DFT results

rock-salt HfC (space group Fm-3m) | AM05 | bulk elastic modulus: 255 GPa [expt.: bulk modulus 242 GPa (B1 NaCl, 298 K)]
PtCu15 (space group P-6m2) | SevenNet-l3i5 (machine-learned potential) | bulk elastic modulus: 158 GPa
Zr3NbN (space group Pm-3m) | PBEsol | bulk elastic modulus: 162 GPa
ScAl6GaN8 (space group P3m1) | SevenNet-0+D3(BJ) (machine-learned potential) | bulk elastic modulus: 198 GPa
Ba2Tl2O5 (space group Ima2) | MACE-MPA-0 (machine-learned potential) | bulk elastic modulus: 72 GPa
La10Ag8ZnAu (space group I4/mmm) | SevenNet-0 (machine-learned potential) | bulk elastic modulus: 51 GPa
ScWO4 (space group Cmmm) | PET-OMAD-S (machine-learned potential) | bulk elastic modulus: 208 GPa
KGaBr6 (space group P1), lattice parameters set to RbGaBr6 values | r²SCAN | bulk elastic modulus: 5 GPa